Computed values

antipolar Pbca-ZrO₂ with 6.25% of the host cations replaced by gallium and 1.56% of the oxygen sites left vacant to compensate, in-plane lattice fixed to the polar phase's (111) plane at +2% biaxial strain, most stable orientation of this phase, one Zr₃₀Ga₂O₆₃ special quasirandom structure by r2SCAN+rVV10 -> effective coordination of Ga atoms 4.7, mean bond distance of Ga to its bonded neighbours 1.966 Å, effective coordination of Zr atoms 6.7, mean bond distance of Zr to its bonded neighbours 2.156 Å, effective coordination of O atoms 3.3, mean bond distance of O to its bonded neighbours 2.142 Å
zinc-blende-type GaN alloyed with Be and Hf at cation fractions of 8.33% and 8.33%, respectively, 0 GPa, Ga₄₀Be₄Hf₄N₄₈ quasirandom supercell, single configuration by r2SCAN+rVV10 -> effective coordination of Ga atoms 4.0, mean bond distance of Ga to its bonded neighbours 1.947 Å, effective coordination of Hf atoms 4.0, mean bond distance of Hf to its bonded neighbours 2.032 Å, effective coordination of Be atoms 3.9, mean bond distance of Be to its bonded neighbours 1.821 Å
zinc-blende-type GaN alloyed with Li and Hf at cation fractions of 8.33% and 16.7%, respectively, 0 GPa, Ga₃₆Hf₈Li₄N₄₈ quasirandom supercell, single configuration by r2SCAN+rVV10 -> effective coordination of Ga atoms 3.9, mean bond distance of Ga to its bonded neighbours 1.950 Å, effective coordination of Li atoms 3.8, mean bond distance of Li to its bonded neighbours 2.044 Å, effective coordination of Hf atoms 3.9, mean bond distance of Hf to its bonded neighbours 2.036 Å
zinc-blende-type GaN alloyed with Be and Sn at cation fractions of 12.5% and 12.5%, respectively, 0 GPa, Ga₃₆Be₆Sn₆N₄₈ quasirandom supercell, single configuration by r2SCAN+rVV10 -> effective coordination of Ga atoms 4.0, mean bond distance of Ga to its bonded neighbours 1.946 Å, effective coordination of Sn atoms 4.0, mean bond distance of Sn to its bonded neighbours 2.049 Å, effective coordination of Be atoms 3.9, mean bond distance of Be to its bonded neighbours 1.814 Å
GaN (wurtzite), Cr content 25% of cation sites, 0 GPa, Ga₃₆Cr₁₂N₄₈ quasirandom supercell, single configuration by r2SCAN+rVV10 -> effective coordination of Ga atoms 4.0, mean bond distance of Ga to its bonded neighbours 1.945 Å, effective coordination of Cr atoms 4.0, mean bond distance of Cr to its bonded neighbours 1.954 Å, effective coordination of N atoms 4.0, mean bond distance of N to its bonded neighbours 1.947 Å